Computed values

copper(II) oxide (CuO), (101) surface slab, about 8 Å thick, with Se for the outermost O / DFT (LDA) / electron work function: 5.05 eV
frohbergite (iron ditelluride), (010) face, 6.2 Å film / DFT-PBEsol (remark: doubtful) / electron work function: 4.78 eV
cubic Rh₂LiAs (110) [#225], 6.2 Å film / r²SCAN+rVV10 / electron work function: 3.88 eV
tungsten telluride (WTe₂), Sb atom occupying a W lattice site in a sheet, 1 in 12 / RPBE / electron work function: 4.27 eV
alpha-gold monoselenide, 2D sheet, 2 layers / PBE+D3(BJ) / electron work function: 4.92 eV
rock-salt ScS [Fm-3m], (001) surface, 12.9 Å film / DFT-PBE / electron work function: 2.83 eV
tetragonal Pd₂LaSb₂ (100) [#129], 7.1 Å film / DFT-PBE / electron work function: 4.08 eV
PtPdTe4 [P21/c], (010) surface, 10.2 Å film / DFT-PBEsol / electron work function: 4.54 eV
rhombohedral CoPtOSe (112̄0) [#160], 7.7 Å film / DFT-PBEsol / electron work function: 4.95 eV
orthorhombic Si₃C (110) [#44], 9.7 Å film / DFT-r2SCAN / electron work function: 4.68 eV
Mo2As2O [R-3m], (0001) surface, 6.3 Å film / DFT-r2SCAN / electron work function: 4.84 eV
tetragonal NiFeMn (110) [#107], 6.9 Å film / DFT-PBEsol (remark: doubtful: the cells may be in different spin or electronic states, so their differences needn't come from the stated change) / electron work function: 4.52 eV
hexagonal zirconium mononitride (ZrN) [#194], (101̄0) face, 8.3 Å film / DFT-PBE / electron work function: 3.42 eV; vs experimental value: ZrN (Fm-3m): work function 3.9 eV
tetragonal CsO2 [I4/mmm], (001) surface, 10.7 Å film / DFT-PBEsol / electron work function: 4.22 eV
cubic LuMg₃ (111) [#221], 13.0 Å film / DFT (LDA) / electron work function: 3.71 eV
IrCo [P63/mmc], (10-10) surface, 6.9 Å film / DFT-PBE (remark: not the ground state) / electron work function: 5.03 eV
orthorhombic FeMoP (100) [#62], 11.7 Å film / DFT-PBE (remark: doubtful) / electron work function: 4.84 eV
B2 AuMg (110), 6.9 Å film / DFT (LDA) / electron work function: 4.07 eV
Nb₂CS₂, N atom occupying a C lattice site in a sheet, 25% N / DFT-PBEsol / electron work function: 5.62 eV
tetragonal PtRh (110) [#123], 7.7 Å film / DFT-PBE / electron work function: 5.40 eV
rutile iridium dioxide (001), 9.5 Å film / DFT-PBE / electron work function: 4.83 eV
NaCl-type cadmium selenide (001), 17.0 Å film / DFT-PBEsol / electron work function: 5.03 eV
monoclinic molybdenum diphosphide (MoP₂) [#12], (100) face, 14.7 Å film / DFT-PBE / electron work function: 4.54 eV
orthorhombic CoSc₃C₄ (100) [#71], 3.4 Å film / PW91 / electron work function: 2.03 eV